When TlCuUTe4 in P21/m, no. 11 is calculated with r2SCAN+rVV10, the average Bader volume per Tl atom is 30.4 Å³, the average Bader volume per Cu atom is 14.9 Å³, the average Bader volume per U atom is 22.0 Å³ and the average Bader volume per Te atom is 35.6 Å³.
We ran r2SCAN meta-GGA on Ba8Ca3Nb5O24 in I4/mmm, no. 139 and found that its average Bader volume per Ba atom is 23.0 Å³, its average Bader volume per Ca atom is 10.7 Å³, its average Bader volume per Nb atom is 8.9 Å³ and its average Bader volume per O atom is 14.0 Å³.